Relaxed structures from a DFT study of Si on Al's site near the interface of amorphous Al2O3 on amorphous InGaZnO4

They can include metastable forms and reference structures, such as a clean host or a free molecule. Learned potentials proposed many of the starting structures, and made any amorphous part.

A periodic cell (Al51Ga20In20O158SiZn20, charge +1), relaxed in r2SCAN:
270
Lattice="11 0 0 0 11 0 0 0 25.6374" pbc="T T T"
O 7.533 9.389 0.189
O 0.281 9.916 0.229
Ga 8.349 3.764 0.327
In 2.598 3.962 0.49
O 5.806 7.306 0.634
Zn 3.56 0.54 0.7
Zn 7.04 0.266 0.767
Ga 5.729 5.265 1.077
O 9.008 5.335 1.123
In 3.571 7.555 1.096
O 1.389 7.731 1.122
In 9.438 9.058 1.056
O 5.834 3.206 1.163
O 3.893 5.452 1.207
In 10.981 6.136 1.195
O 3.091 2.214 1.644
O 9.119 2.663 1.609
O 3.345 9.8 1.6
O 0.414 0.952 1.733
Zn 0.027 2.884 1.652
Zn 1.462 9.683 1.848
O 0.988 4.462 2.166
O 5.817 0.275 2.347
O 8.742 10.627 2.34
O 9.634 7.549 2.546
Ga 5.789 2.11 2.582
O 6.393 5.557 2.84
Zn 8.457 5.825 2.985
Ga 10.323 0.302 3.053
O 4.313 7.681 3.081
Ga 2.831 2.029 3.444
Zn 8.859 2.883 3.516
O 0.356 9.731 3.476
In 4.263 9.87 3.508
O 1.049 6.71 3.67
O 7.175 2.071 3.795
O 4.59 2.675 3.896
Zn 5.006 4.692 3.999
Ga 1.337 4.867 3.977
Ga 10.734 7.974 3.98
O 2.876 0.347 4.119
In 7.364 10.927 4.146
O 9.368 4.552 4.263
Zn 2.877 7.104 4.273
In 6.035 7.32 4.32
O 1.597 2.995 4.355
O 10.071 1.447 4.459
O 3.206 5.173 4.546
O 6.026 9.382 4.456
O 7.931 6.875 4.999
Zn 1.577 10.188 5.026
O 2.943 8.829 5.108
O 8.772 10.055 5.447
Ga 5.682 2.419 5.531
O 6.184 4.214 5.525
Zn 0.107 2.963 5.672
O 10.652 8.118 5.773
O 6.556 0.884 5.934
O 0.854 4.924 5.891
In 8.293 4.966 5.984
O 5.026 6.815 6.121
In 2.777 4.059 6.4
In 9.752 0.55 6.483
O 4.107 2.329 6.588
In 8.668 8.238 6.609
O 0.813 10.751 6.718
Zn 0.283 6.537 6.761
In 3.853 8.295 6.941
O 9.675 2.645 6.988
Zn 2.701 0.934 7.121
O 1.463 2.539 7.181
O 4.114 10.396 7.305
Zn 5.641 5.405 7.393
O 9.4 6.292 7.391
O 1.735 7.689 7.608
In 6.33 10.821 7.675
O 7.408 4.44 7.805
O 7.016 8.804 7.782
Ga 0.796 9.301 7.898
O 3.99 4.513 8.028
O 8.417 0.412 8.137
In 8.067 2.556 8.516
O 6.054 1.881 8.633
Ga 4.389 2.718 8.565
O 10.093 9.033 8.597
In 0.235 3.052 8.82
Zn 8.521 5.517 9.04
O 4.178 8.326 9.047
O 3.305 1.171 9.116
Ga 3.853 10.219 9.222
O 5.914 6.115 9.275
O 1.931 9.765 9.347
O 10.933 1.098 9.493
O 9.427 3.808 9.64
Zn 2.241 7.599 9.586
In 6.293 8.15 9.66
O 5.682 10.393 9.799
O 1.694 3.896 10.009
In 9.336 10.937 10.003
Zn 1.623 0.516 10.121
Ga 9.978 7.9 10.126
O 8.305 7.074 10.223
O 4.532 3.419 10.382
Ga 4.688 5.286 10.354
O 0.476 6.914 10.362
Zn 6.091 1.27 10.553
O 8.044 1.52 10.574
O 3.195 6.409 10.767
Ga 2.877 3.003 11.199
O 9.757 9.369 11.288
In 1.201 5.325 11.6
O 2.168 1.396 11.696
In 9.174 2.849 11.734
O 3.384 9.367 11.812
O 5.433 5.93 12.023
Zn 7.526 6.286 11.973
Ga 4.222 7.513 11.971
O 5.895 8.488 11.951
O 5.209 1.224 12.235
O 10.951 3.672 12.252
O 8.113 4.54 12.393
Zn 4.998 10.329 12.391
O 2.839 4.234 12.535
O 10.107 1.058 12.738
Ga 0.925 1.267 13.033
Ga 9.799 8.944 13.093
O 8.304 7.754 13.209
Ga 2.289 9.124 13.311
Zn 4.35 4.896 13.437
O 0.548 8.277 13.402
O 3.259 7.366 13.506
O 0.599 5.608 13.643
Ga 5.925 2.038 13.684
O 7.782 2.184 13.748
Ga 6.692 8.44 13.763
O 1.523 10.753 13.899
O 5.871 3.842 14.022
Al 0.059 3.992 14.044
Al 7.749 4.064 14.054
O 6.248 10.193 14.061
O 0.983 2.51 14.339
Al 0.659 6.988 14.639
O 9.49 9.94 14.587
In 9.309 1.073 14.775
O 9.439 3.803 14.838
O 7.473 5.582 15.04
O 3.118 9.246 15.105
O 5.745 7.613 15.223
O 4.129 5.705 15.343
Al 3.649 7.518 15.322
O 5.32 1.453 15.375
O 10.216 7.243 15.6
Al 1.942 10.449 15.634
O 1.979 6.786 15.747
Al 6.187 10.933 15.665
O 3.074 3.406 15.837
Al 5.831 5.693 15.824
Al 8.658 6.493 16.044
Al 9.836 8.98 16.049
Al 1.411 2.523 16.084
O 0.669 4.268 16.103
Al 2.454 5.056 16.085
O 7.83 0.314 16.218
O 2.249 0.998 16.317
Al 4.601 2.765 16.412
O 8.197 8.247 16.365
O 0.473 9.672 16.375
O 10.536 1.873 16.477
Al 9.832 3.581 16.664
O 5.748 4.105 16.779
O 5.542 9.759 16.803
Al 6.52 8.221 16.93
O 8.081 2.815 17.238
O 8.938 5.153 17.201
O 3.967 7.671 17.297
O 6.651 6.392 17.373
Al 7.286 4.329 17.62
O 2.738 10.173 17.729
Al 7.908 1.159 17.768
Al 4.197 9.317 17.848
O 4.3 1.94 17.935
O 2.529 5.217 17.861
O 1.544 2.579 18.075
Al 0.991 9.588 18.086
Al 2.641 1.058 18.151
Al 2.739 6.882 18.334
O 10.324 3.518 18.508
Al 10.89 1.795 18.648
Al 1.163 4.309 18.64
O 1.381 7.954 18.58
O 10.195 9.098 18.573
O 6.493 0.548 18.654
O 6.747 8.504 18.719
O 9.324 0.824 18.766
O 0.867 0.206 18.852
O 0.13 5.751 18.92
Al 7.211 6.789 19.144
Al 9.465 5.048 19.216
O 7.468 4.74 19.338
O 8.947 6.835 19.342
Al 10.698 7.445 19.283
Al 5.122 1.527 19.475
O 4.566 9.354 19.644
Al 9.494 10.311 19.658
Al 6.393 9.987 19.769
O 3.345 0.901 19.908
O 3.47 6.745 19.949
O 1.895 4.241 20.351
O 5.965 6.397 20.364
O 0.451 1.92 20.471
O 5.988 2.811 20.476
O 7.999 10.172 20.503
Al 0.983 0.205 20.73
Al 4.856 7.772 20.732
Al 6.163 4.633 20.786
O 5.58 0.357 20.891
O 2.085 9.762 20.878
O 9.765 4.712 20.956
O 0.097 7.489 21.02
Al 3.774 10.483 20.95
Al 2.957 5.479 21.061
O 10.447 10.38 21.101
Al 1.312 3.007 21.486
O 6.202 8.774 21.502
O 4.389 4.587 21.662
Al 6.606 1.659 21.818
Al 0.046 5.792 21.816
Al 1.665 8.17 21.772
O 3.632 8.213 22.023
Al 7.605 9.619 22.121
O 1.825 6.285 22.16
O 8.265 2.346 22.266
O 7.188 4.863 22.328
Al 8.873 4.19 22.397
O 2.708 2.444 22.513
O 1.018 0.46 22.557
O 0.444 3.992 22.646
O 3.897 10.89 22.794
Al 4.159 3.36 22.922
Al 10.622 10.248 22.88
O 7.013 0.09 23.022
O 9.058 9.085 23.004
O 5.619 2.367 23.147
O 9.747 5.957 23.098
Al 2.494 0.838 23.321
O 0.764 8.845 23.287
Al 4.142 7.864 23.638
Al 6.582 5.744 23.734
O 5.026 6.408 23.696
Al 9.296 7.49 23.767
Al 5.389 10.819 23.751
Al 8.711 1.722 23.881
O 10.002 0.531 24.198
O 9.325 3.543 24.218
Al 0.119 3.936 24.34
O 7.533 7.246 24.251
O 5.455 9.058 24.29
O 4.086 3.453 24.695
O 2.862 8.097 24.783
O 2.167 0.528 24.983
Al 5.705 2.569 25.04
Al 1.058 8.407 25.019
O 7.514 1.936 25.202
O 6.764 4.67 25.154
O 1.009 5.163 25.215
O 10.256 7.667 25.242
Si 6.572 8.23 25.204
O 5.223 0.754 25.254
O 0.606 2.579 25.346
Al 0.455 0.75 25.498

A periodic cell (Al51Ga20In20O158SiZn20, net moment 1 μB), relaxed in r2SCAN:
270
Lattice="11 0 0 0 11 0 0 0 25.6374" pbc="T T T"
O 7.534 9.386 0.169
O 0.29 9.912 0.196
Ga 8.345 3.764 0.316
In 2.593 3.961 0.485
O 5.8 7.3 0.614
Zn 3.571 0.542 0.708
Zn 7.096 0.278 0.802
In 9.441 9.055 1.04
O 5.822 3.206 1.146
Ga 5.724 5.258 1.068
O 9.002 5.336 1.103
In 3.565 7.556 1.096
O 1.385 7.731 1.113
O 3.889 5.453 1.187
In 10.979 6.133 1.202
O 3.089 2.217 1.644
O 9.117 2.661 1.593
Zn 0.025 2.88 1.647
O 3.336 9.8 1.592
O 0.406 0.945 1.712
Zn 1.451 9.687 1.838
O 0.993 4.458 2.155
O 5.803 0.28 2.338
O 8.716 10.649 2.285
O 9.622 7.551 2.533
Ga 5.765 2.117 2.573
O 6.388 5.553 2.822
Ga 10.299 0.306 3.026
Zn 8.445 5.83 2.972
O 4.3 7.682 3.077
Ga 2.814 2.037 3.445
Zn 8.85 2.893 3.504
O 0.332 9.736 3.457
In 4.242 9.874 3.509
O 1.031 6.712 3.652
O 7.161 2.086 3.775
O 4.573 2.686 3.892
Zn 4.996 4.705 3.992
Ga 1.323 4.87 3.973
Ga 10.716 7.978 3.974
O 2.855 0.353 4.115
In 7.336 10.938 4.131
O 9.378 4.562 4.241
O 1.573 3.001 4.349
Zn 2.859 7.11 4.27
In 6.025 7.325 4.317
O 10.056 1.456 4.426
O 3.193 5.181 4.543
O 6.003 9.389 4.461
O 7.927 6.874 4.981
Zn 1.55 10.195 5.019
O 2.919 8.835 5.101
O 8.76 10.055 5.403
Ga 5.667 2.437 5.525
O 6.176 4.228 5.514
Zn 0.101 2.987 5.676
O 10.649 8.136 5.769
O 6.537 0.898 5.918
O 0.85 4.945 5.892
In 8.299 4.964 5.971
O 5.016 6.827 6.122
In 9.737 0.562 6.433
In 2.772 4.095 6.418
O 4.095 2.355 6.592
In 8.647 8.243 6.577
O 0.803 10.773 6.72
Zn 0.274 6.555 6.766
In 3.839 8.311 6.935
O 9.657 2.663 6.961
Zn 2.682 0.956 7.116
O 1.455 2.565 7.187
O 4.098 10.418 7.303
Zn 5.646 5.423 7.382
O 9.39 6.31 7.387
O 1.724 7.708 7.617
In 6.315 10.833 7.66
O 7.397 4.45 7.794
O 7.014 8.825 7.779
Ga 0.792 9.324 7.901
O 3.998 4.534 8.049
O 8.411 0.425 8.096
In 8.06 2.56 8.486
O 6.048 1.882 8.628
Ga 4.388 2.729 8.562
O 10.094 9.057 8.627
In 0.232 3.072 8.828
Zn 8.506 5.531 9.025
O 4.169 8.345 9.047
O 3.29 1.197 9.128
Ga 3.841 10.243 9.216
O 5.926 6.135 9.274
O 1.924 9.792 9.358
O 10.91 1.145 9.573
O 9.405 3.811 9.625
Zn 2.25 7.63 9.588
In 6.292 8.172 9.655
O 5.66 10.408 9.811
In 9.328 10.9 9.94
O 1.722 3.904 9.999
Zn 1.607 0.535 10.147
Ga 9.985 7.903 10.143
O 8.315 7.073 10.236
Ga 4.696 5.293 10.335
O 4.557 3.422 10.387
O 0.497 6.937 10.384
Zn 6.09 1.278 10.549
O 8.044 1.486 10.566
O 3.205 6.421 10.766
Ga 2.896 3 11.187
O 9.774 9.377 11.306
In 1.257 5.351 11.583
O 2.18 1.408 11.728
In 9.172 2.83 11.682
O 3.38 9.368 11.837
O 5.444 5.933 12.017
Zn 7.53 6.266 11.959
Ga 4.229 7.518 11.979
O 5.894 8.497 11.966
O 5.225 1.229 12.249
O 10.943 3.708 12.154
O 8.133 4.522 12.402
Zn 5.011 10.334 12.378
O 2.857 4.236 12.525
O 10.136 1.132 12.806
Ga 0.96 1.297 13.087
Ga 9.802 8.919 13.095
O 8.307 7.732 13.217
Ga 2.289 9.126 13.328
Zn 4.364 4.9 13.428
O 0.559 8.263 13.425
O 3.268 7.354 13.515
Ga 5.935 2.041 13.699
O 0.638 5.577 13.67
O 7.79 2.191 13.807
Ga 6.698 8.435 13.762
Al 0.002 3.983 13.9
O 1.521 10.762 13.931
O 5.878 3.846 14.025
Al 7.764 4.06 14.063
O 6.264 10.191 14.068
O 1.009 2.614 14.35
O 9.494 9.918 14.587
Al 0.674 6.967 14.654
In 9.309 1.048 14.794
O 9.484 3.865 14.843
O 7.476 5.573 15.049
O 3.114 9.237 15.115
O 5.749 7.61 15.226
Al 3.662 7.512 15.327
O 5.325 1.446 15.388
O 4.141 5.698 15.352
O 10.226 7.223 15.607
Al 1.946 10.441 15.663
Al 6.197 10.926 15.67
Al 5.839 5.679 15.833
O 1.992 6.772 15.766
O 3.077 3.401 15.861
Al 8.668 6.473 16.047
Al 9.839 8.962 16.05
Al 1.399 2.531 16.112
Al 2.495 5.057 16.122
O 7.84 0.283 16.235
O 2.243 1.003 16.32
O 10.537 1.873 16.433
Al 4.602 2.751 16.427
O 0.709 4.264 16.395
O 8.205 8.225 16.371
O 0.469 9.664 16.389
Al 9.851 3.574 16.678
O 5.751 4.09 16.788
O 5.546 9.755 16.805
Al 6.522 8.211 16.93
O 8.081 2.793 17.222
O 8.929 5.134 17.209
O 3.98 7.678 17.299
O 6.644 6.385 17.378
Al 7.29 4.302 17.625
O 2.732 10.167 17.719
Al 7.918 1.144 17.776
O 4.299 1.921 17.944
O 2.609 5.223 17.892
Al 4.201 9.322 17.85
O 1.538 2.534 18.122
Al 0.986 9.575 18.1
Al 2.638 1.046 18.164
Al 2.762 6.89 18.346
O 10.287 3.48 18.536
Al 1.136 4.32 18.496
O 1.388 7.943 18.582
O 10.194 9.078 18.58
O 6.499 0.537 18.657
Al 10.898 1.791 18.724
O 6.757 8.498 18.718
O 9.334 0.809 18.772
O 0.862 0.182 18.88
O 0.107 5.745 18.861
Al 7.21 6.779 19.142
Al 9.463 5.03 19.22
O 7.463 4.719 19.34
Al 10.695 7.423 19.276
O 8.941 6.818 19.357
Al 5.122 1.506 19.482
O 4.572 9.346 19.641
Al 9.503 10.296 19.666
Al 6.399 9.974 19.774
O 3.349 0.874 19.915
O 3.475 6.762 19.964
O 1.856 4.261 20.309
O 5.964 6.385 20.358
O 0.442 1.893 20.515
O 5.987 2.794 20.471
O 8.005 10.17 20.507
Al 4.864 7.763 20.74
Al 0.989 0.179 20.755
Al 6.157 4.619 20.778
O 5.585 0.341 20.892
O 2.086 9.738 20.872
O 9.775 4.698 20.956
Al 2.946 5.463 21.029
O 0.111 7.456 21.007
Al 3.777 10.455 20.964
O 10.449 10.357 21.113
Al 1.318 3.028 21.457
O 6.218 8.762 21.49
O 4.379 4.568 21.632
Al 6.605 1.647 21.818
Al 0.063 5.771 21.818
Al 1.672 8.151 21.768
O 3.648 8.239 22.023
Al 7.609 9.615 22.124
O 1.848 6.28 22.159
O 8.263 2.338 22.255
O 7.184 4.855 22.316
Al 8.867 4.186 22.39
O 2.704 2.438 22.487
O 1.033 0.415 22.576
O 0.471 4.003 22.642
O 3.903 10.892 22.796
Al 4.154 3.355 22.908
Al 10.624 10.227 22.893
O 7.011 0.084 23.021
O 9.058 9.074 23.006
O 5.617 2.368 23.137
O 9.749 5.949 23.088
Al 2.502 0.843 23.322
O 0.76 8.811 23.276
Al 4.142 7.857 23.635
Al 6.579 5.738 23.722
O 5.022 6.397 23.655
Al 9.297 7.477 23.764
Al 5.391 10.813 23.762
Al 8.714 1.722 23.873
O 10 0.528 24.186
O 9.328 3.54 24.196
O 7.53 7.238 24.237
Al 0.12 3.942 24.332
O 5.456 9.049 24.277
O 4.075 3.447 24.678
O 2.862 8.086 24.775
O 2.18 0.548 24.986
Al 5.7 2.563 25.031
Al 1.058 8.39 25.012
O 6.758 4.663 25.137
O 7.516 1.939 25.189
O 1.004 5.168 25.208
O 10.256 7.657 25.234
Si 6.575 8.227 25.196
O 5.223 0.757 25.25
O 0.6 2.58 25.332
Al 0.461 0.75 25.486

A periodic cell (Al51Ga20In20O158SiZn20, charge +1), relaxed in r2SCAN:
270
Lattice="11 0 0 0 11 0 0 0 25.6374" pbc="T T T"
O 0.288 9.973 0.222
Ga 8.374 3.936 0.344
O 7.531 9.405 0.252
In 2.632 4.014 0.495
O 5.784 7.315 0.591
Zn 7.018 0.312 0.744
Zn 3.57 0.629 0.71
Ga 5.745 5.284 1.009
In 3.605 7.615 1.044
O 1.44 7.799 1.115
In 9.446 9.112 1.086
O 5.676 3.192 1.236
O 3.904 5.514 1.2
O 9.064 5.469 1.151
In 0.04 6.205 1.258
O 9.123 2.781 1.586
Zn 0.037 2.946 1.643
O 3.367 9.863 1.584
O 0.393 1.011 1.732
O 3.002 2.255 1.662
Zn 1.487 9.747 1.84
O 1.012 4.501 2.191
O 5.853 0.259 2.398
O 8.763 10.675 2.37
Ga 5.803 2.098 2.612
O 9.652 7.632 2.589
O 6.401 5.602 2.813
Zn 8.469 5.894 3
Ga 10.34 0.347 3.067
O 4.323 7.737 3.053
Ga 2.834 2.063 3.459
Zn 8.859 2.931 3.491
O 0.393 9.788 3.484
In 4.287 9.905 3.496
O 1.046 6.75 3.66
O 7.197 2.095 3.812
O 4.595 2.683 3.92
Zn 5.016 4.699 3.933
Ga 1.359 4.905 3.99
Ga 10.76 8.043 4.006
O 2.902 0.379 4.129
In 7.365 10.933 4.141
Zn 2.888 7.142 4.224
O 9.383 4.584 4.271
In 6.028 7.335 4.297
O 1.633 3.038 4.402
O 10.095 1.502 4.464
O 3.229 5.215 4.539
O 6.019 9.395 4.512
O 7.931 6.902 4.987
Zn 1.611 10.234 5.033
O 2.944 8.847 5.103
O 8.79 10.07 5.428
Ga 5.696 2.449 5.532
O 6.178 4.25 5.506
Zn 0.109 3.01 5.671
O 10.668 8.161 5.803
O 6.575 0.916 5.94
O 0.872 4.964 5.902
In 8.279 4.992 5.966
O 5.05 6.846 6.124
In 9.763 0.577 6.449
In 2.796 4.082 6.392
O 4.126 2.353 6.608
In 8.658 8.258 6.586
O 0.821 10.781 6.723
Zn 0.279 6.559 6.767
In 3.861 8.317 6.922
O 9.701 2.657 7.002
Zn 2.702 0.966 7.126
O 1.477 2.566 7.183
O 4.114 10.424 7.301
Zn 5.644 5.422 7.369
O 9.389 6.319 7.386
O 1.742 7.707 7.608
In 6.328 10.837 7.664
O 7.405 4.44 7.785
O 7.035 8.833 7.796
Ga 0.802 9.315 7.878
O 4.002 4.537 8.041
O 8.428 0.423 8.101
In 8.069 2.555 8.488
O 6.063 1.883 8.643
Ga 4.402 2.732 8.56
O 10.104 9.056 8.606
In 0.24 3.059 8.814
Zn 8.506 5.522 9.02
O 4.18 8.345 9.036
O 3.305 1.192 9.134
Ga 3.852 10.242 9.209
O 5.93 6.13 9.265
O 1.933 9.784 9.342
O 10.929 1.131 9.558
O 9.413 3.807 9.62
Zn 2.255 7.63 9.574
In 6.29 8.165 9.654
O 5.673 10.404 9.806
In 9.345 10.901 9.938
O 1.727 3.896 9.98
Zn 1.619 0.518 10.148
Ga 9.984 7.891 10.111
O 8.315 7.067 10.22
Ga 4.69 5.291 10.319
O 4.556 3.422 10.38
O 0.493 6.925 10.355
Zn 6.098 1.274 10.56
O 8.055 1.473 10.564
O 3.202 6.421 10.754
Ga 2.894 2.988 11.172
O 9.767 9.363 11.276
In 1.257 5.342 11.561
O 2.189 1.393 11.725
In 9.186 2.822 11.666
O 3.376 9.364 11.841
Zn 7.524 6.244 11.945
O 5.888 8.491 11.941
O 5.437 5.928 12.005
Ga 4.221 7.511 11.974
O 10.965 3.683 12.133
O 5.227 1.226 12.255
O 8.129 4.498 12.374
Zn 5.002 10.332 12.38
O 2.851 4.225 12.507
O 10.144 1.125 12.783
Ga 0.967 1.29 13.083
Ga 9.799 8.892 13.059
O 8.298 7.713 13.187
Ga 2.282 9.116 13.33
Zn 4.356 4.883 13.407
O 0.555 8.245 13.403
O 3.256 7.345 13.508
O 0.638 5.561 13.643
Ga 5.921 2.037 13.718
Ga 6.691 8.417 13.739
O 7.779 2.173 13.806
Al 0.018 3.961 13.878
O 1.506 10.748 13.935
O 5.876 3.846 14.022
Al 7.774 4.038 14.041
O 6.253 10.169 14.061
O 1.025 2.6 14.353
O 9.488 9.906 14.535
Al 0.675 6.945 14.632
In 9.312 1.035 14.767
O 9.497 3.854 14.81
O 7.471 5.548 15.016
O 3.074 9.205 15.138
O 5.726 7.585 15.191
O 4.122 5.662 15.34
Al 3.642 7.477 15.32
O 5.322 1.424 15.409
O 10.22 7.206 15.571
Al 1.899 10.414 15.668
Al 6.204 10.905 15.664
Al 5.826 5.607 15.79
O 1.977 6.733 15.759
O 3.063 3.36 15.899
Al 8.669 6.441 16.009
Al 9.813 8.944 15.988
Al 1.384 2.493 16.13
Al 2.486 5.022 16.136
O 7.859 0.235 16.22
O 8.19 8.196 16.314
O 2.215 0.956 16.36
O 10.523 1.846 16.404
O 0.701 4.233 16.418
O 0.419 9.65 16.409
Al 4.575 2.696 16.474
Al 9.854 3.555 16.657
O 5.737 4.039 16.784
O 5.536 9.732 16.796
Al 6.505 8.169 16.866
O 8.099 2.773 17.14
O 8.926 5.11 17.172
O 6.628 6.349 17.326
O 3.956 7.641 17.293
Al 7.298 4.265 17.577
Al 7.961 1.147 17.728
Al 4.179 9.285 17.819
O 2.699 10.114 17.775
O 2.595 5.208 17.908
O 4.246 1.869 17.996
Al 0.935 9.551 18.128
Al 2.591 0.99 18.215
O 1.513 2.508 18.158
Al 2.723 6.879 18.349
O 10.248 3.444 18.543
Al 1.124 4.301 18.51
O 6.505 0.594 18.584
O 1.323 7.899 18.573
O 10.164 9.068 18.639
O 6.794 8.479 18.65
O 9.304 0.792 18.82
Al 10.88 1.782 18.793
O 0.842 0.171 18.911
O 0.075 5.7 18.897
Al 7.194 6.748 19.059
Al 10.627 7.382 19.245
O 7.45 4.634 19.299
Al 9.432 4.968 19.252
O 8.902 6.754 19.313
Al 5.061 1.453 19.532
Al 6.433 10.062 19.534
O 4.682 9.293 19.597
Al 9.46 10.269 19.718
O 3.318 0.761 19.985
O 3.427 6.814 19.987
O 5.889 6.315 20.195
O 1.836 4.3 20.332
O 5.945 2.729 20.495
O 7.92 10.002 20.493
O 0.453 1.91 20.558
Al 4.88 7.723 20.637
Al 6.12 4.554 20.695
Al 1 0.184 20.782
O 5.619 0.228 20.846
O 2.011 9.655 20.883
O 9.732 4.673 21.004
O 10.93 7.444 21.001
Al 2.921 5.506 21.051
Al 3.772 10.298 21.061
O 10.403 10.426 21.156
Al 1.322 3.069 21.49
O 4.36 4.579 21.598
Al 1.385 8.19 21.739
Al 0.005 5.769 21.823
O 6.597 8.109 21.83
Al 6.597 1.608 21.857
O 3.989 8.588 21.923
O 1.83 6.437 22.118
O 7.14 5.031 22.173
Al 7.619 9.529 22.162
O 8.205 2.404 22.326
Al 8.755 4.287 22.447
O 2.704 2.5 22.515
O 1.064 0.413 22.586
O 0.539 4.116 22.667
Al 6.562 6.585 22.836
O 3.907 10.979 22.84
Al 4.185 3.4 22.928
Al 10.592 10.319 22.943
O 6.953 0.021 22.961
O 9.708 6.016 23.096
O 9.086 9.156 23.081
O 5.604 2.345 23.158
Al 2.508 0.914 23.344
O 0.674 8.842 23.291
O 4.976 6.558 23.47
Al 4.143 8.05 23.573
Al 9.327 7.545 23.826
Al 5.382 10.927 23.819
Al 8.754 1.839 23.939
O 10.028 0.622 24.204
O 9.343 3.63 24.212
O 7.538 7.335 24.226
O 5.457 9.148 24.346
Al 0.141 4.022 24.352
O 4.098 3.531 24.685
O 2.849 8.193 24.713
O 2.169 0.605 25.003
Al 1.056 8.457 25.026
Al 5.788 2.734 25.078
O 7.532 1.898 25.212
O 6.764 4.526 25.229
O 1.025 5.236 25.245
Si 6.577 8.269 25.219
O 5.233 0.842 25.314
O 0.603 2.647 25.338
O 10.277 7.708 25.293
Al 0.463 0.818 25.513
